We ran r2SCAN on Ta6Si2O9N2 (P-3m1) and found that its magnetic moment is 0.00 Bohr magnetons per atom.
When NbOI2 (C2) is calculated with r2SCAN+D4, the magnetic moment is 0.00 Bohr magnetons per atom.
We ran r2SCAN+U on CaMn4O5 (I-4) and found that its magnetic moment is 0.00 Bohr magnetons per atom.
We ran PBEsol on Zr6NbN7 (R-3) and found that its magnetic moment is 0.00 Bohr magnetons per atom.